compound & symmetry & system & functional & remark & result \\
\hline
HBr adsorbed on bare Re(0001) & - & coverage 0.95 per nm², intact & r2SCAN+rVV10 & this method missed its lab check; at best metastable, as a reacted form is lower in r2SCAN+rVV10 & electronic adsorption energy ΔE$_{ads}$, exothermic negative -0.52 eV \\
an NbOI2-type monolayer of NbOClI (Cl above, I below) & - & relaxed from a polar start & HSE06 on r2SCAN+rVV10 geometries & not checked against measurements & in-plane 2D polarization 120 pC/m; voltage of the top-side vacuum with respect to the bottom-side vacuum -1.056 V; effective charge per metal atom averaged over the polar displacement 9.5 e \\
single Al adatom on Al(111) with 25% of the surface-layer atoms replaced by Zr & - & - & PBEsol & the same calculation in r2SCAN+rVV10 missed its lab check on metal adatoms; the added element's arrangement is assumed & ΔE$_{ads}$ from the free atom (negative = exothermic) -2.859 eV \\
SiO2 on 4H-SiC(1-100) & - & O atom (bonded to 1 C at 1.56 Å and 2 Si at 1.71 to 1.76 Å; 1.8 Å from the defect's centre; 0.8 Å into the amorphous SiO2 from the interface) at a Si dangling bond (backed by three C) (charge +1; 0.6 Å into the 4H-SiC from the interface) in a stack & PBEsol ΔSCF on HSE06 geometries & atoms' shifts narrowly missed their lab check; one small model of the interface & XPS binding-energy shift of O 1s from the same atom's defect-free value 2.32 eV; O 1s core-level shift in the initial-state approximation, with respect to the same atom in the absence of the defect 2.81 eV; ΔE$_B$^final(O 1s), screening term only, vs. the same atom without the defect -0.49 eV \\
diamond (Fd-3m) with As_C defects at a concentration of 2.8×10²¹ cm⁻³ (site fraction 1.56%) & - & neutral dopants on a regular lattice, r2SCAN cell of the dopant-free crystal, SOC off & HSE06 on r2SCAN geometries & this method missed its lab check & electron optical mass 0.451 m_0; unscreened plasma frequency 2.91 eV \\
elementary step *N$_2$H$_4$ → 2 *NH$_2$ on Ru(0001) in the presence of 2.0 preadsorbed CH$_2$CHCHCH$_2$ species per nm² & - & 1.02 nm² surface supercell & RPBE//rev-vdW-DF2 & any barrier to entering the layer is left out & E$_a$,app (from the gas-phase reactant) 0.13 eV \\
gaseous [CuCl]2 & - & name: copper monochloride dimer & binary-encounter-Bethe (BEB) theory on G0W0 levels//ωB97X-D3(BJ) & not checked against measurements & total ionisation cross section σ$_{ion}$ for 10 eV electrons 0.0696 Å²; total ionisation cross section σ$_{ion}$ for 12 eV electrons 0.600 Å²; total ionisation cross section σ$_{ion}$ for 15 eV electrons 2.14 Å²; total ionisation cross section σ$_{ion}$ for 20 eV electrons 4.62 Å²; total ionisation cross section σ$_{ion}$ for 30 eV electrons 8.12 Å²; total ionisation cross section σ$_{ion}$ for 50 eV electrons 11.6 Å² \\
cubic GaAs & F$\bar{4}$3m, no. 216 & Ga-site Ti in the core of the 90° Ga-core Shockley partial, Burgers vector 1/6⟨112⟩, line along ⟨110⟩, glide plane (111), core structure: glide set, with the double-period reconstruction, one defect per 16.0 Å of line & r²SCAN & this method missed its lab check in Si & binding energy to the dislocation in charge state 0 (positive = attractive) 0.48 eV; binding energy to the dislocation in charge state +1 (positive = attractive) 0.61 eV \\
sphalerite (ZnS) & - & Ag$_{\mathrm{Zn}}$–V$_{\mathrm{Zn}}$ pair, charge -1, atom: Zn with 3 S at 2.25 to 2.28 Å, 4.2 Å from the defect & r2SCAN ΔSCF & such values missed their lab check, which had only other elements & E$_B$(Zn 2p) − E$_B$(Zn 2p, perfect crystal) 0.43 eV; initial-state term of ΔE$_B$(Zn 2p) (defective minus perfect crystal) 0.40 eV; ΔE$_B$(Zn 2p) due to final-state effects (vs. the pristine host) 0.03 eV \\
scission of Al(C$_2$H$_5$)(CH$_3$O)* into Al(C$_2$H$_5$)* and CH$_3$O* on Al-terminated ZrAl$_3$ (110) in the D0₂₃ (ZrAl3-type) structure & - & - & harmonic transition-state theory on r2SCAN+rVV10//rev-vdW-DF2 & the same calculation in rev-vdW-DF2 missed its lab check on barriers & log10(k$_1$/s⁻¹), forward step, T = 200 °C 5.5; log10(k$_1$/s⁻¹), forward step, T = 300 °C 6.6; log10(k$_1$/s⁻¹), forward step, T = 400 °C 7.4; log10(k$_{rev}$/s⁻¹) at 300 °C, per site at unit coverages 7.2 \\
reaction Rh(CH3C(O)CHC(CH2)O)(acac)2* → Rh(acac)2* + CH3C(O)CHC(CH2)O* on Rh(111) precovered with 23.5 B per nm² & - & 1.57 nm² cell, acac: acetylacetonate & RPBE//rev-vdW-DF2 & the surface itself rearranges; the layer rearranges into a higher form than its reference, and a lower one may exist; the layer has a lower arrangement that the search missed; counts from the reactant's rearranged layer; the search may have missed a lower arrangement of the layer & reverse activation energy relative to the separately adsorbed products 2.77 eV \\
freestanding (010)-oriented nonpolar Pbcn HfO$_2$ thin film with a thickness of 6 cation layers & - & indexed in a 4.9 × 5.7 × 5.2 Å basis, double-sided H$_2$O adsorption, 2 per side per 25 Å² cell & HSE06 on r2SCAN+rVV10 geometries & not checked against measurements & energy of the uncleaved crystal above the bulk monoclinic phase (space group P21/c) 65.5 meV per cation \\
gaseous Cu(SiCl3)(acac) & - & acac: acetylacetonate & ωB97M-V//ωB97X-D3(BJ) & - & spin multiplicity of the ground state 2 \\
RuO$_4$ at the mono-H-terminated Si(110) surface, one H per topmost Si & - & molecular adsorption, coverage 0.80 nm⁻² & r2SCAN+rVV10 & not checked against measurements; at best metastable, as a reacted form is lower in r2SCAN+rVV10; a bond of the surface opens & electronic adsorption energy ΔE$_{ads}$, exothermic negative -2.80 eV \\
Al vacancy near the interface of SiO$_2$ deposited on the polar faces of Al$_{0.25}$Ga$_{0.75}$N & - & 5.8 Å from interface 1 toward the Al$_{0.25}$Ga$_{0.75}$N bulk, metal-polar (0001) Al$_{0.25}$Ga$_{0.75}$N/SiO$_2$ boundary, bonds to 4 N & r²SCAN & one site in one model; not converged with the cell's size; the same calculation in HSE06 missed its lab check & energy of the -1/-2 transition level relative to the valence-band edge of Al$_{0.25}$Ga$_{0.75}$N 1.40 eV \\
CH2CC adsorbed on Al-terminated NiAl(100) & - & - & optB88-vdW//rev-vdW-DF2 & the same calculation in rev-vdW-DF2 missed its lab check & ΔE$_{form}$ (ref. CH$_4$(g) and H$_2$(g)) 3.01 eV \\